substitutional S on the Co sublattice at the Σ5 (310)/[001] STGB in fluorite CoSi2, one segregated atom for every 0.89 nm² of boundary by r2SCAN meta-GGA (remark: not checked against measurements; a lower, rearranged form isn't counted) -> E_seg at the most stable segregation site, relative to a substitutional site in bulk CoSi2 (negative if bound) -0.38 eV